First-principles data

Calculations on rhombohedral Ni2AuSn4 (R-3m) with HSE06 (remark: not checked against measurements) yield a Sharvin conductance per unit area through the (0001) plane of 0.434 ×10¹⁵ S/m², a Sharvin conductance per unit area through the (10-10) plane of 0.687 ×10¹⁵ S/m², a Sharvin conductance per unit area through the (11-20) plane of 0.663 ×10¹⁵ S/m², a Sharvin conductance per unit area through the (10-11) plane of 0.686 ×10¹⁵ S/m² and a ballistic conductance per area, mean over all planes of 0.592 ×10¹⁵ S/m². With r²SCAN + spin-orbit coupling, we obtain for orthorhombic ScPtGa (Pnma) (remark: not checked against measurements) a Sharvin conductance per unit area through the (001) plane of 0.334 ×10¹⁵ S/m², a Sharvin conductance per unit area through the (100) plane of 0.609 ×10¹⁵ S/m², a Sharvin conductance per unit area through the (010) plane of 0.498 ×10¹⁵ S/m², a Sharvin conductance per unit area through the (110) plane of 0.570 ×10¹⁵ S/m², a Sharvin conductance per unit area through the (101) plane of 0.555 ×10¹⁵ S/m² and a Sharvin conductance per unit area through the (011) plane of 0.463 ×10¹⁵ S/m². With LAK, we obtain for orthorhombic MoCo2B4 (Immm) (remark: not checked against measurements) a Sharvin conductance per unit area through the (111) plane of 0.573 ×10¹⁵ S/m² and a ballistic conductance per area, mean over all planes of 0.511 ×10¹⁵ S/m².